Computed values

DFT-HSE06 gives the (101) facet of MgZn$_2$Te$_3$ (Cc, #9) (MgZn$_2$Te$_3$ termination above MgZn$_2$Te$_3$, from the bulk band edges) an ionization potential of 5.9 eV.
DFT-r2SCAN gives the (10-11) surface of Sr3ZnTa2O9 (P-3m1) (ending in half a plane of ZnO2 over SrO, from the bulk band edges) an ionization potential of 5.9 eV.
DFT-HSE06 predicts that the (010) surface of Co3Cr4(PO4)6 (P-1) (ending in CrO3 over P, from the bulk band edges) has an ionization potential of 7.5 eV.
DFT-r2SCAN predicts that the (20$\bar{1}$) facet of Sr$_4$Ti$_5$Si$_4$O$_{22}$ (C2/m, #12) (half a layer of O termination above Sr and O, from the bulk band edges) has an ionization potential of 5.5 eV.
DFT-r2SCAN gives the (110) surface of RuSe2 (Pa-3) (ending in Se over Ru2Se2, from the bulk band edges) an ionization potential of 5.4 eV.
DFT-r2SCAN predicts that the (100) surface of Ba3GeO5 (I4/mcm) (ending in Ba over 2 O, from the bulk band edges) has an ionization potential of 2.0 eV.
DFT-HSE06 gives the (111) surface of Cs2PtCl4 (P4/mmm) (ending in Cl over Cs2PtCl2, from the bulk band edges) an ionization potential of 6.6 eV.
DFT-HSE06 predicts that the (001) surface of AgTaF6 (P42/mcm) (ending in half a plane of Ag over 2 F, from the bulk band edges) has an ionization potential of 8.5 eV.
DFT-r2SCAN predicts that the (110) surface of X2-Y2SiO5 (C2/c) (ending in SiO2 over O, from the bulk band edges) has an ionization potential of 7.0 eV.
DFT-r2SCAN predicts that the (102) surface of Ba3B2N4 (P212121) (ending in half a plane of N over half a plane of Ba, half a plane of N and N, from the bulk band edges) has an ionization potential of 3.5 eV.
DFT-r2SCAN predicts that the (100) surface of SrPt2S4 (P21/m) (ending in S over S and 2 Pt, from the bulk band edges) has an ionization potential of 6.0 eV.
DFT-r2SCAN predicts that the (011) surface of Hf2N2S (Immm) (ending in N over Hf, from the bulk band edges) has an ionization potential of 5.5 eV.
DFT-HSE06 gives the (100) facet of B20 RuGe (P2$_1$3, #198) (Ru termination above Ge, from the bulk band edges) an ionization potential of 4.6 eV.
DFT-HSE06 predicts that the (0001) facet of ScTiO$_3$ (R$\bar{3}$, #148) (Sc termination above 3 O, from the bulk band edges) has an ionization potential of 6.3 eV.
DFT-HSE06 gives the (101) facet of lanthanum oxytelluride (I4/mmm, #139) (La termination above O, from the bulk band edges) an ionization potential of 3.0 eV.
DFT-HSE06 gives the (0001) facet of Bi$_3$SbTe$_6$ (R$\bar{3}$m, #166) (4 Te termination above Bi$_3$Sb, from the bulk band edges) an ionization potential of 5.1 eV.
DFT-r2SCAN predicts that the (10$\bar{1}$1) facet of Ag$_3$CuO$_2$ (R$\bar{3}$m, #166) (half a layer of Ag termination above O, from the bulk band edges) has an ionization potential of 5.6 eV.
DFT-r2SCAN gives the (11$\bar{2}$) facet of lanthanum orthoantimonate (P2$_1$/c, #14) (half a layer of O termination above O, 2 O, half a layer of O and Sb$_2$O, from the bulk band edges) an ionization potential of 7.2 eV.
DFT-r2SCAN gives the (01-12) surface of Sr3ZnPtO6 (R-3c) (ending in O over SrZn, from the bulk band edges) an ionization potential of 4.9 eV.
DFT-HSE06 gives the (001) facet of Cu$_2$ZnSiSeS$_3$ (Cm, #8) (half a layer of Cu termination above Se, from the bulk band edges) an ionization potential of 5.1 eV.
DFT-r2SCAN predicts that the (001) surface of Ba3SrMo4O16 (P1) (ending in Sr over O, from the bulk band edges) has an ionization potential of 6.3 eV.
DFT-r2SCAN predicts that the (100) surface of MgCr2S4 (Fd-3m) (ending in half a plane of Mg over 2 S, from the bulk band edges) has an ionization potential of 6.1 eV.
DFT-HSE06 predicts that the (110) facet of Ca$_2$NbN$_3$ (C2/c, #15) (Ca termination above N and Ca, from the bulk band edges) has an ionization potential of 2.5 eV.
r²SCAN+rVV10 gives the (010) surface of CdZnSe2 (Pmn21) (ending in Zn over Se, from the bulk band edges) an ionization potential of 6.0 eV.
DFT-HSE06 gives the (001) surface of Zn3BeSe4 (I-42m) (ending in half a plane of Zn over 2 Se, from the bulk band edges) an ionization potential of 5.9 eV.
DFT-r2SCAN gives the (001) facet of CaCuF$_4$ (I4/mcm, #140) (half a layer of Cu termination above 2 F, from the bulk band edges) an ionization potential of 7.6 eV.
DFT-r2SCAN predicts that the (001) facet of Zn$_4$BeS$_5$ (I$\bar{4}$m2, #119) (half a layer of Be termination above S, from the bulk band edges) has an ionization potential of 6.1 eV.
DFT-HSE06 gives the (010) facet of thenardite (sodium sulphate) (Fddd, #70) (2 O termination above Na, from the bulk band edges) an ionization potential of 8.4 eV.
DFT-HSE06 gives the (210) facet of K$_3$SbSe$_3$ (P2$_1$3, #198) (Sb termination above K and Se, from the bulk band edges) an ionization potential of 4.8 eV.
DFT-r2SCAN predicts that the (11$\bar{1}$) facet of GdCu$_2$O$_4$ (C2/c, #15) (O termination above GdO, from the bulk band edges) has an ionization potential of 4.8 eV.
DFT-HSE06 predicts that the (001) facet of nickel phosphorus triselenide (C2/m, #12) (3 Se termination above P, from the bulk band edges) has an ionization potential of 6.2 eV.
DFT-r2SCAN predicts that the (110) facet of cesium dinitramide (Pca2$_1$, #29) (NO termination above O, half a layer of N$_4$O$_2$ and Cs, from the bulk band edges) has an ionization potential of 7.5 eV.